Simulation summary

* YInSe3 (0 1 0) surface in P2_1/m, 8.3 Å thick film: HSE12 calculated min. direct gap 2.778 eV
* ordered Hg0.4Zn0.3Cd0.3S0.6Te0.4 in Cm: SevenNet-0 (machine-learned potential) ΔHf -0.39 eV per atom